Simulation summary

DFT (r2SCAN) run on GaAs (gallium arsenide), (Be_{Ga} + Hᵢ) complex, charge 0, C3v symmetry, atom: the defect's H, with 1 As and 1 Be as neighbours finished: ∠As–H–Be = 179 degrees